According to MACE-MPA-0 (machine-learned potential), CuPd2Sn (Pmm2) has a lowest optical phonon frequency at Γ (imaginary shown as negative) of 70.34 cm^-1.
At the PBE+D3(BJ) level, MoReS2Te2 (P3m1) ((0001)-plane biaxial strain: -0.8%) shows a cell volume per atom of 19.7 Å³/atom.
According to PBEsol, CaFe2O4 (I41/amd) has a net magnetization of 0.00 Bohr magnetons per atom.
At the PET-OMat-S+D3(BJ) (machine-learned potential) level, bismuth ruthenium oxide (Fd-3m) ((001)-plane biaxial strain: -0.5%) shows a strain energy per atom of 0.540 meV/atom and a mean biaxial stress (tension positive) of -1.426 GPa.
At the PBEsol level, C7Mo6W (P-6m2) ((11-20)-plane biaxial strain: -0.8%) shows a cell volume per atom of 10.1 Å³/atom.
At the vdW-DF-C09 level, BaNb2O6Sn (P4/mmm) shows a formation energy of -2.72 eV per atom.
According to HSE06@PBE, SiCN2H5BrCl2 (Pmm2) (1 GPa) has a calculated bandgap of 1.67 eV.
At the PBEsol level, rutile SnO2 (P42/mnm) (+1.5% uniaxial strain along [001]) shows a CBM effective mass of 0.17 m₀. Experiment gives unstrained SnO2 (P42/mnm) an electron mass of 0.3 m_e (density-of-states).
According to HSE06@PBE, BiInS2Te (Imm2) has a calculated bandgap of 1.79 eV.
At the PBE0@PBE level, Se8Sn3Zr (P-3m1) shows a calculated direct band gap of 2.021 eV.
According to LDA, CdSe2Zn (R3m) has a relative energy E_rel (reference: P-4m2 structure) of 10.78 meV/atom.
According to PBE, CrV2C2 (P4/mbm) has a calculated band gap on the k-point mesh, which may exceed the true gap (0 if below 0.1 eV) of 0.00 eV.
According to PBE, YSbSe3 (Immm) (on the lattice of BiSbSe3) has a mean nearest-neighbor separation of 2.834 Å and an avg. NN distance at the Y site (6 neighbors) of 2.930 Å.
According to LDA, Ni3PdSi4 (Pm) has an average DOS within approximately ±0.2 eV of the Fermi level of 0.279 states/eV per atom.
According to PBE+D3, Al4As3Sb (P-43m) has a formation energy of -0.39 eV per atom.
At the r²SCAN level, CuZr (Pm-3m) (+1% uniaxial deformation along [110], cell otherwise fixed) shows a calculated bandgap of 0.00 eV.